Calculated properties

PtTe2 (space group P-3m1)
functional: r2SCAN+rVV10
elastic shear modulus: 35 GPa
Young's modulus E: 87 GPa

LuTa7O19 (space group P-6c2)
functional: r2SCAN+rVV10
volume per atom: 12.2 A^3/atom

CrSbO4 (space group Cmmm), temperature: 300, mass of: Sb, mass: 52.0
functional: Boltzmann equation in r2SCAN+U, with Sb's mass set to 52
remark: without scattering by spins
κ_l,avg (300 K, BTE, r2SCAN+U, mass of one element modified): 58.93 W/m-K
lattice thermal conductivity along the most conductive direction at 300 K from the Boltzmann transport equation (r2SCAN+U, atomic mass of one element changed): 83.08 W/m-K
lattice thermal conductivity along the least conductive direction at 300 K (BTE, r2SCAN+U, atomic mass of one element modified): 40.59 W/m-K
max/min anisotropy of κ_lat at 300 K from the r2SCAN+U phonon BTE with mass substitution on one element: 2.05
r2SCAN+U BTE mean phonon thermal conductivity κ_ph at 300 K with no isotope disorder and the mass of one element substituted: 59.67 W/m-K
a-axis lattice thermal conductivity at 300 K (BTE, r2SCAN+U, atomic mass of one element modified): 53.12 W/m-K

hcp Ni
functional: r2SCAN
total magnetic moment per atom: 0.73 μB per atom
measured: Ni (fcc, Fm-3m): saturation moment per atom 0.61 μB (298 K)